Simulation summary

La2Pt3SnGe4 (P-4m2) | r²SCAN | interband ε2 at 3 eV: 16 | interband ε2 at 5 eV: 8.2
LaRh2SnAs (P4/nmm) | r²SCAN | interband ε2 at 3 eV: 9.5 | interband ε2 at 5 eV: 7.8